DFT results

Task: estimate the r2SCAN result for ZrWN2 [P-6m2].
Answer: calculated band gap Eg 0.0 eV